| Compound | Symmetry | System | Theory | Remark | Result |
|---|---|---|---|---|---|
| gas-phase dissociative electron attachment e⁻ + Ga(CH2SiMe3)Cl2 → Ga(CH2SiMe3)Cl⁻ + Cl | - | - | r2SCAN-D4//ωB97X-D3(BJ) | not checked against measurements | thermodynamic threshold energy at 0 K 2.41 eV |
| amorphous Ga2O3 | - | Ga atom (neighbours O at 1.80, 1.82, 1.83 and 1.87 Å; nearest metal Ga at 2.96 Å; 3.23 Å from the defect) at an O vacancy (charge +1; the missing O was bonded to 3 Ga; nearest metals Ga at 1.5 Å, Ga at 1.8 Å, Ga at 2.3 Å, Ga at 3.2 Å and Ga at 3.3 Å) | HSE06 on r2SCAN geometries | a learned potential made the glass; this form is never the stable one in HSE06 | s-orbital spin population in the atom's PAW sphere -0.002 electrons; p spin population ρp inside the atom's PAW sphere -0.003 electrons; d spin density integrated over the atom's PAW sphere 0.000 electrons |
| antipolar orthorhombic (Pbca) HfO2 with Sn on 3.12% of cation sites and uncompensated O vacancies on 1.56% of O sites | - | zero external stress, random alloy modelled by one Hf31SnO63 SQS | r2SCAN | not checked against measurements | shortest cell edge in the pseudocubic setting 4.997 angstrom; length of the middle pseudocubic axis 5.075 angstrom; longest edge of the pseudocubic cell 5.237 angstrom |
| atomic phosphorus overlayer on the rhodium (111) surface | - | 1.01 nm² of surface per periodic cell | rev-vdW-DF2 | the surface itself rearranges; lies above a mixture of thinner and denser layers in rev-vdW-DF2 | mean formation energy per adsorbate at 17.9 per nm², against PH3(g) and H2(g) -0.87 eV |
| a Ga dangling bond (backed by three N) near the interface of Al2O3 on Al0.25Ga0.75N(0001) | - | 0.8 Å into the Al0.25Ga0.75N from interface 1, the Ga face, (0001), of Al0.25Ga0.75N against Al2O3 | r2SCAN | one site in one model; shallow levels aren't counted | thermodynamically stable charge state for EF at the Al0.25Ga0.75N valence band maximum 1 e; lowest-energy charge state with the Fermi level at the Al0.25Ga0.75N CBM -1 e |
| low-density amorphous structure of InGaZnO4 at 5.24 grams per cubic centimetre | - | Zn atom (neighbours O at 1.91, 1.98 and 2.06 Å; nearest metal Ga at 2.83 Å; 2.35 Å from the defect) at an O vacancy holding one H (charge 0; as H on metal; the missing O was bonded to 2 In and 2 Zn; nearest metals In at 2.1 Å, Zn at 2.4 Å, In at 2.4 Å, Zn at 2.6 Å and Ga at 4.1 Å) | HSE06 on r2SCAN geometries | a learned potential made the glass; this form is never the stable one in HSE06 | s-orbital spin population in the atom's PAW sphere 0.017 electrons; p spin population ρp inside the atom's PAW sphere 0.024 electrons; d spin density integrated over the atom's PAW sphere 0.013 electrons |
| bcc Mo(110) under a thin melt-quenched Ta layer | - | layer of 28 atoms per nm², mean of 2 samples, 112 Å² surface cell | r2SCAN | a learned potential made the layer; the samples are probably one ordered structure | mean Mo-Ta bond length between added atoms and substrate 3.00 angstrom |
| neutral P atom interacting with a neutral Sr atom in vacuum | - | zero of energy at infinitely separated atoms, lowest electronic state obtained | scalar-relativistic LDA | not checked against measurements | interaction energy ΔE_int at 1.1 Å 77.09 eV; interaction energy ΔE_int at 1.2 Å 50.17 eV; interaction energy ΔE_int at 1.3 Å 32.59 eV; interaction energy ΔE_int at 1.4 Å 21.20 eV; interaction energy ΔE_int at 1.5 Å 13.82 eV; interaction energy ΔE_int at 1.6 Å 8.990 eV |
| OH-terminated amorphous HfO2 (6.7 OH nm⁻²) | - | reaction O-H* + HfCp2Cl2 → O-Hf(C5H5)Cl2* + CpH (HfCp2Cl2 = dichlorobis(cyclopentadienyl)hafnium) at a full inhibitor layer of bis(dimethylamino)dimethylsilane (bound by SiMe2(NMe2)2 + H* → SiC4H12N* + C2H7N; 1.7 per nm²), less one molecule per cell,, in-plane cell area 1.19 nm², pressure of the gas 10 Pa | transition-state theory on r2SCAN+rVV10 | not checked against measurements; from a constrained structure, not a true saddle; one patch of a glass that a learned potential made; with estimated vibrations | log10 of the prefactor of the reaction from the adsorbed state in s⁻¹ at 250 °C 11.6; log10 of the forward rate constant from the adsorbed state (s⁻¹) at 250 °C -9.8 |
| bare 4H-SiC(11-20) | - | etch step CH3F(g) → CH3 (on 1 Si) + F (on 1 Si) (CH3F breaking its C-F bond), 1.07 nm² cell | transition-state theory on HSE06-D3(BJ)//r2SCAN+rVV10 | not checked against measurements; a lower path may exist; a spin crossing wasn't calculated | log10 r (r in s⁻¹ per free site) from the gas phase at 1 Torr, 250 °C 1.0; log10 r (r in s⁻¹ per free site) from the gas phase at 1 Torr, 600 °C 2.0; log10 of the first-order rate constant in s⁻¹ for reaction of the adsorbed reactant at 25 °C -0.9; log10 of the first-order rate constant in s⁻¹ for reaction of the adsorbed reactant at 250 °C 5.4; log10 of the first-order rate constant in s⁻¹ for reaction of the adsorbed reactant at 600 °C 8.8 |
| GaAs | F-43m | P on As's site at the intrinsic stacking fault on (111), charge 0 | PBEsol on rescaled r2SCAN geometries (VASP) | not checked against measurements | segregation energy at the site closest to the fault plane (negative = bound) 0.006 eV; E_seg at the most stable site near the fault, negative for binding 0.000 eV |
| ordered In0.75Al0.25As | P-43m, cubic | Ni dopant on an Al site (NiAl), ordered alloy, elemental reference states for all atomic chemical potentials | rev-vdW-DF2 with HSE06 band edges | not checked against measurements | defect formation energy at mid-gap 2.05 eV; stable charge state q at midgap EF 0.00 e |
| clean W(110) | - | reaction Hf(NMe2)4 → Hf(NMe2)3* + NMe2* (Hf(NMe2)4 = tetrakis(dimethylamido)hafnium) at a full inhibitor layer of 1,3-diisopropylimidazol-2-ylidene (bound by IiPr → C9H15N2* + ½ H2; 1.3 per nm²), in-plane cell area 1.48 nm², pressure of the gas 10 Pa | transition-state theory on r2SCAN+rVV10 | not checked against measurements; from a constrained structure, not a true saddle; the product can fall back, so it assumes a further step that takes 1 s; the top may be a constrained point on the way into the layer; with estimated vibrations | log10(r_net / s⁻¹) per site at 150 °C, competing reactions neglected -5.0; log10(r_net / s⁻¹) per site at 250 °C, competing reactions neglected -7.8; log10(r_net / s⁻¹) per site at 350 °C, competing reactions neglected -9.7 |
| S substituting for Al at the Σ5 (210)[001] symmetric tilt grain boundary in L1_2-Al3Sc | - | Al substitutional site, 0.4 Å off the boundary plane, 1 solute/1.12 nm² | r2SCAN | not checked against measurements; the solute relaxes over 1 Å off that site | segregation energy relative to a substitutional site in bulk Al3Sc (negative = favorable segregation) -0.40 eV |
| gas-phase reaction Ta(OMe)5 + NH3 → Ta(NH2)(OMe)4 + MeOH | - | - | ωB97M-V//PBE0-D3(BJ) | not checked against measurements; the saddle lies below the separated products; the barrier from the reactants' complex may be much higher | ΔH‡ (298 K), one step, relative to separated reactants 11.6 kJ/mol; ΔG‡ (298 K, 1 bar), one step, relative to separated reactants 61 kJ/mol; ΔG‡ (500 K, 1 bar), one step, relative to separated reactants 95 kJ/mol; ΔG‡ (700 K, 1 bar), one step, relative to separated reactants 128 kJ/mol |
| single Cu adatom on Co(0001) with Mo in a quarter of its top layer | - | - | transition-state theory on r2SCAN+rVV10 with RPBE's prefactor | not checked against measurements; the added element's arrangement is assumed | per-path rate constant for hopping in the lowest-barrier direction at 25 °C 2.1e+06 s⁻¹; per-path rate constant for hopping in the lowest-barrier direction at 100 °C 3.2e+07 s⁻¹; per-path rate constant for hopping in the lowest-barrier direction at 250 °C 7.4e+08 s⁻¹; per-path rate constant for hopping in the lowest-barrier direction at 400 °C 4.2e+09 s⁻¹ |